First-principles data

Formula & Symmetry & Case & Theory & Remark & Result \\
\hline
CSi & P63mc, hexagonal & molybdenum replacing silicon at the carbon-core 90° Shockley partial basal dislocation, 4H polytype, Burgers vector 1/3⟨1-100⟩, line along ⟨11-20⟩, glide plane (0001), core structure: glide set, with the single-period reconstruction, one defect per 12.3 Å of line & r²SCAN & this method missed its lab check in Si; the clean core has a lower form, which was corrected for & E_b to the dislocation (q = 0, E_b > 0 attractive) 2.12 eV; E_b to the dislocation (q = +2, E_b > 0 attractive) 1.61 eV; E_b to the dislocation (q = +1, E_b > 0 attractive) 1.72 eV \\
Si & Fd-3m, cubic & La interstitial at the 90° Shockley partial dislocation, Burgers vector 1/6⟨112⟩, line along ⟨110⟩, glide plane (111), core structure: glide set, with the single-period reconstruction, one defect per 15.4 Å of line & r²SCAN & this method missed its lab check; the clean core has a lower form, which was corrected for & E_b to the dislocation (q = +1, E_b > 0 attractive) 2.80 eV \\